CuRhAl2 (P4/mmm) by r²SCAN-L (remark: doubtful: the cell and its end members may not have kept one structure) -> enthalpy of mixing ΔH_mix from the Pm-3m end members RhAl and CuAl -24.96 meV atom⁻¹
CuRh3Al4 (Im-3m) by r²SCAN-L (remark: doubtful: the cell and its end members may not have kept one structure) -> enthalpy of mixing ΔH_mix from the Pm-3m end members RhAl and CuAl 3.696 meV atom⁻¹